First-principles data

Compound & Space group & Functional & Remark & Result \\
\hline
Zn2STe & I-42d & MACE-MPA-0 (machine-learned potential) & - & elastic constant C44 36.91 GPa; Poisson's ratio (Hill average) 0.291; longitudinal speed of sound in a polycrystal 4.210 km/s; transverse speed of sound in a polycrystal 2.284 km/s; elastic Debye temperature 261.3 K \\
CdHg2Zn2Te5 & R3m & DFT (PBEsol) & - & elastic constant C44 14.35 GPa; Poisson's ratio (Hill average) 0.333; longitudinal speed of sound in a polycrystal 3.138 km/s; transverse speed of sound in a polycrystal 1.570 km/s; elastic Debye temperature 165.6 K \\
RuNi$_3$Cu$_4$ & P$\bar{4}$m2 & DFT-LDA & doubtful & elastic constant C44 124.2 GPa; Poisson's ratio (Hill average) 0.344; longitudinal speed of sound in a polycrystal 5.784 km/s; transverse speed of sound in a polycrystal 2.821 km/s; elastic Debye temperature 425.8 K \\
Be$_3$Cd$_3$SeTe$_5$ & P3m1 & MACE-MPA-0 (machine-learned potential) & - & elastic constant C44 13.72 GPa; Poisson's ratio (Hill average) 0.326; longitudinal speed of sound in a polycrystal 3.742 km/s; transverse speed of sound in a polycrystal 1.901 km/s; elastic Debye temperature 208.2 K \\
TaVW$_2$ & Fm$\bar{3}$m & r2SCAN meta-GGA & - & elastic constant C44 41.26 GPa; Poisson's ratio (Hill average) 0.401; longitudinal speed of sound in a polycrystal 4.542 km/s; transverse speed of sound in a polycrystal 1.844 km/s; elastic Debye temperature 248.2 K \\
Sc$_2$AsSb & P6$_3$/mmc & MACE-MPA-0 (machine-learned potential) & - & elastic constant C44 65.53 GPa; Poisson's ratio (Hill average) 0.232; longitudinal speed of sound in a polycrystal 5.104 km/s; transverse speed of sound in a polycrystal 3.015 km/s; elastic Debye temperature 349.8 K \\
CuIn$_2$BiSe$_2$ & I$\bar{4}$m2 & DFT (PBEsol) & - & elastic constant C44 17.50 GPa; Poisson's ratio (Hill average) 0.364; longitudinal speed of sound in a polycrystal 3.295 km/s; transverse speed of sound in a polycrystal 1.522 km/s; elastic Debye temperature 167.6 K \\
Cd$_4$ZnO$_5$ & R3m & MACE-MPA-0 (machine-learned potential) & - & elastic constant C44 15.07 GPa; Poisson's ratio (Hill average) 0.405; longitudinal speed of sound in a polycrystal 4.389 km/s; transverse speed of sound in a polycrystal 1.754 km/s; elastic Debye temperature 234.4 K \\
HfSn$_4$Se$_{10}$ & P$\bar{3}$m1 & SevenNet-l3i5+D3(BJ) (machine-learned potential) & - & elastic constant C44 10.28 GPa; Poisson's ratio (Hill average) 0.280 \\
NiO$_2$ & P6$_3$mc & r2SCAN+D3(BJ) & - & elastic constant C44 11.17 GPa; Poisson's ratio (Hill average) 0.239 \\
Pd3PtTe6 & R3m & MACE-MPA-0 (machine-learned potential) & - & elastic constant C44 13.60 GPa; Poisson's ratio (Hill average) 0.340; longitudinal speed of sound in a polycrystal 2.671 km/s; transverse speed of sound in a polycrystal 1.315 km/s; elastic Debye temperature 150.8 K \\
WZnGa$_2$ & I$\bar{4}$m2 & BEEF-vdW & doubtful: differences from other cells or methods may come from unequal k-meshes, smearings or other settings & elastic constant C44 80.62 GPa \\